First-principles data

With r²SCAN+rVV10, we obtain for NbRu(101) (P4/mmm) deposited on AgAlO2(10-10) (P63/mmc) (remark: this method failed a lab check: work of separation) a separation work of 2.30 J m-2. Calculations on YZn(111) (Pm-3m) deposited on NiTe2(0001) (P-3m1) with r²SCAN+rVV10 yield a separation work of 2.19 J m-2, a shortest film–substrate distance of 2.66 angstrom and a work function difference (YZn minus NiTe2) of -2.06 eV. Calculations on Pd20Te7(01-12) (R-3) deposited on MgAl2O4(110) (Fd-3m) with r²SCAN+rVV10 (remark: this method failed a lab check: work of separation) yield a separation work of 0.97 J m-2. Calculations on P41212 TeO2(101) on I4/mmm CaO2(001) with r²SCAN+rVV10 yield a separation work of 0.65 J m-2, a shortest film–substrate distance of 2.23 angstrom and an interfacial dipole shift of -0.17 eV. With r²SCAN+rVV10, we obtain for Au(111)/ZrO2-ended BaZrO3(001) (cubic perovskite structure) (remark: this method failed a lab check: a work of adhesion's change between two substrates) an ideal work of separation (W_sep) of 0.89 J m-2, a Wad (capped at 2γ_metal) of 0.89 J m-2 and a Young's contact angle of 106 °. With r²SCAN+rVV10, we obtain for ZrSi(111) (Cmcm) deposited on ZrO2(111) (Fm-3m) (remark: this method failed a lab check: work of separation) a separation work of 1.18 J m-2. With r²SCAN+rVV10, we obtain for BaGeO3(001) (P212121) deposited on MgGeAs2(001) (I-42d) a separation work of 0.82 J m-2, a shortest film–substrate distance of 1.94 angstrom and an interfacial dipole shift of -2.36 eV. With r²SCAN+rVV10, we obtain for C2/c Y2MoO6(100) on I41/a BaWO4(112) a separation work of 1.03 J m-2, a shortest film–substrate distance of 1.99 angstrom and an interfacial dipole shift of 0.13 eV. Calculations on Pb(001)/Ta2O5(100) (B-type pentoxide structure) with r²SCAN+rVV10 (remark: this method failed a lab check: a work of adhesion's change between two substrates) yield an ideal work of separation (W_sep) of 0.41 J m-2, a Wad (capped at 2γ_metal) of 0.41 J m-2 and a Young's contact angle of 97 °. With r²SCAN+rVV10, we obtain for TaSi2(10-10) (P6422) deposited on LaInO3(100) (Pnma) (remark: this method failed a lab check: work of separation) a separation work of 2.32 J m-2. Calculations on MoO2(010) (P21/c) deposited on YSi2(001) (I41/amd) with r²SCAN+rVV10 yield a separation work of 1.98 J m-2, a shortest film–substrate distance of 1.65 angstrom and a work function difference (MoO2 minus YSi2) of 1.65 eV. Calculations on InGaAs2(100) (P-4m2) [zincblende (110)] deposited on InP(110) (F-43m) with r²SCAN+rVV10 yield a separation work of 1.64 J m-2, a shortest cross-interface distance d_min of 2.37 angstrom and a potential step due to the interface dipole of 0.09 eV.